First-principles data

LiCr₂IO₆ [No. 146] was studied in sX-LDA, where its net magnetic moment μ equals 0.60 μB per atom.
The (11-20) surface of KN3 [R-3m] (6.2 Å film) was studied in HSE06, where its surface energy per unit area equals 0.17 J m⁻².
Within LDA, the (001) surface of ZrInSn [Cmcm] (6.2 Å film) (remark: doubtful: it includes the strain energy of another functional's geometry) is found to have a surface energy per unit area of 1.39 J m⁻².
Ga substituting for Ge (Ga_{Ge}) (4-fold site) in Sr₂MgRh₄Ge₃ [No. 21] (substituted fraction x = 1/9) was studied in r²SCAN, where its a-axis length equals 6.002 Å, its unit-cell parameter b equals 6.002 Å, its unit cell dimension c equals 10.52 Å, its average of the 4 shortest interatomic distances from the doping site equals 2.620 Å and its volume change per atom equals 0.139 %.
The (100) surface of InGaS₂ [No. 11] (12.7 Å thick film) was studied in r²SCAN, where its electron affinity χ equals 4.03 eV.
NaSnF₂Br [No. 11] was studied in LDA, where its calculated electronic band gap equals 3.03 eV.
Ta substituting for Co (Ta_{Co}) in L21 TiCo₂Al (substituted fraction x = 1/16) was studied in PBEsol+DMFT, where its maximum dynamically screened moment of a d shell in the paramagnetic state equals 0.388 μB and its highest instantaneous on-site magnetic moment of the d electrons equals 1.589 μB.
Mg₂Y₂Pd₈SnPb₃ [No. 8] was studied in r²SCAN, where its average nearest-neighbor distance around Sn (CN = 14) equals 3.049 Å and its average nearest-neighbor distance around Pb (CN = 14) equals 3.114 Å.
Within DD-r²SCANH, As substituting for P (As_{P}) in Li₅PS [No. 123] (substituted fraction x = 1/8) is found to have a calculated widest gap in the density of states around E_F of 2.732 eV and a calculated highest occupied to lowest unoccupied eigenvalue gap of 2.732 eV.
Within GGA-PBEsol, La2BiTe [R-3m] is found to have a stiffness matrix element C13 of 46.97 GPa, a stiffness matrix element C33 of 75.32 GPa, a stiffness matrix element C44 of 49.72 GPa, a ν_VRH of 0.284, a speed of sound (longitudinal, polycrystalline) of 3.567 km/s and a S-wave velocity of the polycrystalline material of 1.960 km/s.
Bi substituting for Mg (Bi_{Mg}) in MgZnSn₂As₄ [No. 82] (substituted fraction x = 1/5) was studied in GGA-PBEsol, where its ΔE_sub equals 2.40 eV.
Within HSE06, a neutral Sn self-interstitial (Snᵢ) in MgRu₂Sn₂ [No. 127] (30-atom cell, chemical potentials of the pure elements) (remark: doubtful: it includes the strain energy of another functional's geometry) is found to have a defect formation energy of 3.72 eV.
Within optPBE-vdW, the (11-20) surface of Ta₃TiC₄ [No. 166] (4.7 Å thick film) is found to have a calculated electronic band gap of 0.00 eV.
Within HSE06, the (10-11) surface of SrAl₂Ge₂O₈ [No. 147] (11.9 Å thick film) is found to have an electron affinity χ of 3.27 eV.
HgZn3Se3Te [Pm] was studied in r²SCAN, where its E_f equals -0.60 eV atom⁻¹.
Within optB86b-vdW, Cd substituting for Mg (next to 9 Mg and 3 Zr) in Mg3Zr2 [R-3m] (16.7% Cd) is found to have a DOS within ~0.4 eV of E_F of 0.770 states/eV per atom.